Computed values

A Tc atom occupying a Hf lattice site in monoclinic HfO2 (P2_1/c) (μ_tot(q = +1) = 2 μB, μ_tot(q = 0) = 3 μB) was studied in r2SCAN (remark: from an extrapolated curve; such barriers missed their lab check, and real ones can be far lower), where its classical barrier for electron capture at charge state +1 (configuration-coordinate diagram) equals 0.76 eV.
Ga on As's site in zinc-blende GaAs (F-43m) (charge -1, spin 1/2, about C3v symmetry, nucleus: As with 4 Ga at 2.45 Å, 7.96 Å from the atom with the most spin, mean of 3 alike) was studied in PBEsol on HSE06 geometries (remark: rough, as it's sensitive to the k-mesh), where its arsenic-75 quadrupolar coupling constant C_Q equals -6.59 MHz.
4-atom In cluster on α-SiO2(101) (cristobalite) with a surface F density of 4.9 nm⁻² (lowest-energy 3D or upright configuration) was studied in r²SCAN+rVV10, where its smallest In-In separation within the cluster equals 2.90 Å, its shortest adsorbate–F(surface) distance equals 3.14 Å, its total Bader charge of the cluster equals 0.12 e, its sum of the Hirshfeld spin moments of the cluster atoms equals 1.9 μ_B and its adhesion energy from a single-point free-cluster reference at the supported geometry (positive if bound) equals 0.36 eV.
Within optB88-vdW//r²SCAN+rVV10, the reaction Hf(NMe2)4 → Hf(NMe2)3* + NMe2* (Hf(NMe2)4 = tetrakis(dimethylamido)hafnium) at a full inhibitor layer of acetic acid (bound by AcOH + OH* → C2H3O2* + H2O; 4.1 per nm²), less one molecule per cell, on amorphous MoO3 with 4.1 OH/nm² (model of the native oxide on Mo) (cell footprint 1.46 nm²) (remark: not checked against measurements; from a constrained structure, not a true saddle; its electronic state is in doubt; one patch of a glass that a learned potential made; the reference layer relaxed to a lower form) is found to have an activation barrier from the adsorbed state of 0.29 eV.
Within HSE06, interstitial O in amorphous In-Ga-Zn oxide (In:Ga:Zn = 1:1:2) (at a site where it rests at charge 0 as a peroxide ion, with O bonded to Zn at 1.98 Å, In at 2.30 Å, In at 2.33 Å, and O bonded to Zn at 2.05 Å, Zn at 2.30 Å) (remark: a learned potential made the glass; not checked against measurements, and a related check on crystals missed; a single hole may be bound too weakly; one site in one model) is found to have a U_eff of -0.49 eV.
Within rev-vdW-DF2, Hf(NEt2)4 adsorbed on bare Mo(110) (coverage 0.65 per nm², intact) (remark: the same calculation in r2SCAN+rVV10 missed its lab check) is found to have an adsorption energy, defined as E(adsorbate/surface) − E(surface) − E(free adsorbate) of -2.61 eV.
Within transition-state theory on r²SCAN+rVV10, the reaction H2O(g) → OH* + H* (dissociative adsorption; OH goes to the Si adatom and H to the Si rest atom) at an adatom and the nearest rest atom (bare Si and bare Si) on clean Si(111)-2×2 with adatoms (calculated in a cell of 1.54 square nanometers) (remark: this method missed its lab check on barriers) is found to have a log10 of the number of barrier crossings per second per free site from the gas at 1 Torr and 400 °C of 3.9, a log10 of the number of barrier crossings per second per free site from the gas at 1 Torr and 600 °C of 3.5, a log10 of the number of barrier crossings per second per free site from the gas at 1 Torr and 800 °C of 3.4, a log10 of the number of barrier crossings per second per free site from the gas at 1 Torr and 1000 °C of 3.3, a log10 of the rate constant (s⁻¹) for reaction from the adsorbed state at 400 °C of 11.0 and a log10 of the rate constant (s⁻¹) for reaction from the adsorbed state at 600 °C of 11.1.
Lu6MoSb2 (P-62m) (r2SCAN structure) was studied in HSE06 + Boltzmann transport with a constant relaxation time (remark: the same calculation in r2SCAN missed its lab check on Hall coefficients for a constant mean free path; without dispersion, so weakly bound layers or chains may lie too far apart; a component's sign depends on the scattering that is assumed; so anisotropic that a polycrystal's value can lie far from the mean), where its low-field ordinary Hall constant at 295 K for a field applied along the a direction (positive if hole-like) equals -228 ×10⁻¹⁰ m³/C, its ordinary part of the weak-field Hall coefficient at 295 K for H//c (R_H < 0 if electron-like) equals -46.1 ×10⁻¹⁰ m³/C and its ordinary Hall coefficient R_0 in the weak-field limit at 295 K, averaged over directions (negative for electron-like carriers) equals -167 ×10⁻¹⁰ m³/C.
the gas-phase electron-impact dissociative ionization SF + e⁻ → F⁺ + S + 2e⁻ was studied in ωB97M-V//ωB97X-D3(BJ) (remark: not checked against measurements), where its thermodynamic threshold (T = 0 K) equals 21.18 eV.
A C atom (bonded to 2 O and C) of intact adsorbed acetic acid on a-Al2O3 with F coverage of 7.2 nm⁻² (coverage 0.90 × 10¹⁴ cm⁻²) was studied in r²SCAN ΔSCF on r²SCAN+rVV10 geometries (remark: not checked against measurements; one small patch, and a learned potential made the glass; the surface is metastable, as it has a lower form; less sure, as electrons probably drifted into a level that the hole pulls down), where its C 1s BE shift (reference: C attached to C and 2 O in AcOH vapor) equals 1.44 eV and its final-state contribution to the C 1s core-level shift relative to C bonded to 2 O and C in gas-phase AcOH equals -1.35 eV.
Within transition-state theory on r²SCAN+rVV10, the reaction Mo(C6H6)2 → Mo(C6H6)* + C6H6 at a full inhibitor layer of acetic acid (bound by AcOH + NH2* → C2H3O2* + NH3; 4.3 per nm²) on amorphous Si3N4 with surface densities of 4.3 NH2 and 4.3 NH per nm² (at a gas pressure of 10 Pa, in a 1.16 nm² simulation cell) (remark: not checked against measurements; from a constrained structure, not a true saddle; its edge-sharing tetrahedra may be unusually reactive; one patch of a glass that a learned potential made; the slab has a lower form; the true top may be higher; with estimated vibrations) is found to have an Arrhenius activation energy referenced to the adsorbed state at 250 °C of 1.20 eV, a lg(A/s⁻¹) for the forward reaction of the adsorbed reactant, T = 250 °C of 12.2 and a log10 k_fwd (k_fwd in s⁻¹, adsorbed reactant) at 250 °C of 0.6.
Within B2GP-PLYP-D3(BJ)//ωB97X-D3(BJ), gaseous SiEt2Cl2 (name: dichlorodiethylsilane) (remark: not checked against measurements) is found to have a VIE of 10.25 eV and an adiabatic ionization energy (AIE) of 9.55 eV.